DFT results

| Crystal | Symmetry | Method | Remark | Result |
|---|---|---|---|---|
| film of orthorhombic CaSnO$_3$(001) on cubic MgAl$_2$O$_4$(110) | - | r²SCAN+rVV10 | - | interfacial work of separation 2.77 J m-2; smallest cross-interface atomic separation 1.79 angstrom; potential step due to the interface dipole -0.154 eV |
| film of Ag(111) on BaSO$_4$(001) | - | r²SCAN+rVV10 with HSE06 band edges | - | n-type Schottky barrier 4.02 eV |
| film of cubic LaN(100) on cubic BaSnO$_3$(100) | - | r²SCAN+rVV10 | - | interfacial work of separation 1.62 J m-2; smallest cross-interface atomic separation 2.32 angstrom; potential step due to the interface dipole -1.54 eV |
| cubic CdTe(110)/cubic BaO(100) interface | - | r²SCAN+rVV10 with HSE06 band edges | - | valence band lineup (film measured from the substrate) 0.639 eV; conduction band lineup (film measured from the substrate) -1.30 eV |
| intermetallic Cu$_3$Ga | P6$_3$/mmc, hexagonal | r2SCAN meta-GGA | - | calculated density 8.91 g cm⁻³; E$_{hull}$ (compound itself excluded from the hull) -4 meV/atom; cohesion energy 3.74 eV atom⁻¹; electronic density of states at the Fermi level N(E$_F$) 0.30 per eV per atom |
| orthorhombic Ca$_2$Sn(100)/rhombohedral Sb$_2$TeSe$_2$(0001) interface | - | r²SCAN+rVV10 with HSE06 band edges | - | valence band lineup (film measured from the substrate) 0.871 eV; conduction band lineup (film measured from the substrate) 0.746 eV |
| I4/mmm ZrAl3(001) on Fm-3m TiN(100) | - | r²SCAN+rVV10 | - | interfacial work of separation 1.71 J m-2; smallest cross-interface atomic separation 2.18 angstrom; V$_{CPD}$ 1.44 eV |
| face-centered cubic Au(100)/trirutile ZnSb$_2$O$_6$(100) | - | r²SCAN+rVV10 with HSE06 band edges | this method failed a lab check: a barrier's change between two metals on one substrate | n-type Schottky barrier -0.0564 eV; p-type Schottky barrier 2.87 eV |
| film of body-centered cubic Nb(110) on tetragonal BaSrTi$_2$O$_6$(100) [perovskite (110)] | - | r²SCAN+rVV10 | - | smallest cross-interface atomic separation 2.17 angstrom; potential step due to the interface dipole 0.981 eV |
| film of face-centered cubic Pb(100) on tetragonal SnO$_2$(100) | - | r²SCAN+rVV10 | this method failed a lab check: work of separation | interfacial work of separation 0.765 J m-2 |
| Gd3Si5 on CdSe(000-1) | - | r2SCAN meta-GGA | - | interfacial energy per unit area (γ$_{int}$) -1.10 J m-2 |
| film of rhombohedral Bi$_2$Te$_3$(0001) on α-Li$_2$O(111) | - | r²SCAN+rVV10 | - | interfacial work of separation 0.293 J m-2; smallest cross-interface atomic separation 2.88 angstrom; potential step due to the interface dipole 0.478 eV |